formula	theory	remark	result
the reaction N2H4* + Cl* → NH2NH* + HCl* on Mo(321)	harmonic transition-state theory on optB88-vdW//rev-vdW-DF2	the same calculation in rev-vdW-DF2 missed its lab check on barriers; only an estimate, as no saddle converged	log10 of the forward rate constant in s⁻¹ at 200 °C, per site at unit coverages -6.6; log10 of the forward rate constant in s⁻¹ at 300 °C, per site at unit coverages -3.0; log10 of the forward rate constant in s⁻¹ at 400 °C, per site at unit coverages -0.5; base-10 logarithm of the per-site reverse rate constant in s⁻¹ at 300 °C and unit coverages 10.1
ligand-dissociation step Ru(cyclo[C(CHCH₃)CHCHCHCHCH])* ⟶ Ru* + cyclo[C(CHCH₃)CHCHCHCHCH]* at the Ru(10-11) surface	harmonic transition-state theory on rev-vdW-DF2	this method missed its lab check on barriers; close to its periodic image, so may depend on the cell's size	log₁₀ of the forward rate constant kf (s⁻¹) at 200 °C 0.9; log₁₀ of the forward rate constant kf (s⁻¹) at 300 °C 2.9; log₁₀ of the forward rate constant kf (s⁻¹) at 400 °C 4.3; base-10 logarithm of the per-site reverse rate constant in s⁻¹ at 300 °C and unit coverages 1.0
HCO* → CH* + O* on Rh(211)	harmonic transition-state theory on r2SCAN+rVV10//rev-vdW-DF2	the same calculation in rev-vdW-DF2 missed its lab check on barriers; the slab's lower magnetic state isn't used	log₁₀ of the forward rate constant kf (s⁻¹) at 200 °C 4.9; log₁₀ of the forward rate constant kf (s⁻¹) at 300 °C 6.3; log₁₀ of the forward rate constant kf (s⁻¹) at 400 °C 7.3; base-10 logarithm of the per-site reverse rate constant in s⁻¹ at 300 °C and unit coverages 2.8